Within r²SCAN+U, monoclinic Fe2VO3(PO4) [Cm] is found to have a 3d orbital population per Fe atom (occupied states) of 6.1, a DOS-weighted average of E − E_VBM over occupied Fe 3d states of -3.66 eV, a 3d orbital population per V atom (occupied states) of 2.9, a DOS-weighted average of E − E_VBM over occupied V 3d states of -5.28 eV, a 3p orbital population per P atom (occupied states) of 1.0 and a DOS-weighted average of E − E_VBM over occupied P 3p states of -7.27 eV.

Within r²SCAN, rhombohedral Ag3Zn2Al6 [R-3m] is found to have a 4d orbital population per Ag atom (occupied states) of 9.8, a silver 4d band centre (filled states only, Fermi level at zero) of -5.79 eV, a 3d orbital population per Zn atom (occupied states) of 9.9, a zinc 3d band centre (filled states only, Fermi level at zero) of -7.91 eV, a 3p orbital population per Al atom (occupied states) of 2.4 and an aluminum 3p band centre (filled states only, Fermi level at zero) of -4.28 eV.

Sr2AlO3F [P4/nmm] was studied in r²SCAN, where its 3p orbital population per Al atom (occupied states) equals 0.7, its DOS-weighted average of E − E_VBM over occupied Al 3p states equals -4.05 eV, its 2p orbital population per O atom (occupied states) equals 5.3, its DOS-weighted average of E − E_VBM over occupied O 2p states equals -2.43 eV, its 2p orbital population per F atom (occupied states) equals 5.8 and its DOS-weighted average of E − E_VBM over occupied F 2p states equals -4.93 eV.

Within r²SCAN+rVV10, triclinic C12H8MnN2Se3Sn [P-1] is found to have a 5s orbital population per Sn atom (occupied states) of 1.2, a DOS-weighted average of E − E_VBM over occupied Sn 5s states of -8.34 eV, a 5p orbital population per Sn atom (occupied states) of 1.5, a DOS-weighted average of E − E_VBM over occupied Sn 5p states of -3.45 eV, a 2p orbital population per C atom (occupied states) of 2.6 and a DOS-weighted average of E − E_VBM over occupied C 2p states of -6.11 eV.

Within r²SCAN, cubic ScCu6Al [Pm-3] is found to have a 3d orbital population per Sc atom (occupied states) of 2.2, a scandium 3d band centre (filled states only, Fermi level at zero) of -2.57 eV, a 3d orbital population per Cu atom (occupied states) of 9.7, a copper 3d band centre (filled states only, Fermi level at zero) of -3.32 eV, a 3p orbital population per Al atom (occupied states) of 2.8 and an aluminum 3p band centre (filled states only, Fermi level at zero) of -3.96 eV.

Within r²SCAN+rVV10, monoclinic RbKNa2Br4 [P2/m] is found to have a 4p orbital population per Rb atom (occupied states) of 6.0, a DOS-weighted average of E − E_VBM over occupied Rb 4p states of -8.81 eV, a 3p orbital population per K atom (occupied states) of 6.0, a DOS-weighted average of E − E_VBM over occupied K 3p states of -11.68 eV, a 4p orbital population per Br atom (occupied states) of 5.8 and a DOS-weighted average of E − E_VBM over occupied Br 4p states of -0.67 eV.

Within r²SCAN, trigonal BaLaIrO6 [P312] is found to have a 5d orbital population per Ir atom (occupied states) of 5.8, an iridium 5d band centre (filled states only, Fermi level at zero) of -5.70 eV, a 2p orbital population per O atom (occupied states) of 4.8 and an oxygen 2p band centre (filled states only, Fermi level at zero) of -2.67 eV.

Ag2PTeSe4 [P1] was studied in r²SCAN+rVV10, where its 4d orbital population per Ag atom (occupied states) equals 9.8, its silver 4d band centre (filled states only, Fermi level at zero) equals -3.82 eV, its 3p orbital population per P atom (occupied states) equals 3.0, its 5s orbital population per Te atom (occupied states) equals 1.9, its tellurium 5s band centre (filled states only, Fermi level at zero) equals -11.85 eV and its 5p orbital population per Te atom (occupied states) equals 3.6.

Within r²SCAN, monoclinic Rb2NaTlF6 [C2/m] is found to have a 2p orbital population per F atom (occupied states) of 5.7 and a DOS-weighted average of E − E_VBM over occupied F 2p states of -1.02 eV.

Within r²SCAN+rVV10, tetragonal K4Re2OCl10 [I4/mmm] is found to have a 3p orbital population per Cl atom (occupied states) of 5.5 and a DOS-weighted average of E − E_VBM over occupied Cl 3p states of -3.24 eV.

Within r²SCAN+rVV10, tetragonal K5AuPoO2 [P4/mmm] is found to have a 3p orbital population per K atom (occupied states) of 6.0, a DOS-weighted average of E − E_VBM over occupied K 3p states of -13.82 eV, a 5d orbital population per Au atom (occupied states) of 9.4, a DOS-weighted average of E − E_VBM over occupied Au 5d states of -3.54 eV, a 6p orbital population per Po atom (occupied states) of 5.2 and a DOS-weighted average of E − E_VBM over occupied Po 6p states of -0.98 eV.

Within r²SCAN, monoclinic Cu2InAlSe2S2 [C2] is found to have a 4p orbital population per Se atom (occupied states) of 4.7, a DOS-weighted average of E − E_VBM over occupied Se 4p states of -3.59 eV, a 3p orbital population per S atom (occupied states) of 4.8 and a DOS-weighted average of E − E_VBM over occupied S 3p states of -4.19 eV.